Simulation summary

PBE+D3(BJ) run on PbI2, two-dimensional structure finished: ionization potential (IP) = 6.39 eV
PBE+D3(BJ) run on Ga4Te2SeS (space group Pm) (remark: without LO-TO splitting) finished: maximum zone-center phonon frequency (no LO-TO splitting) = 307 1/cm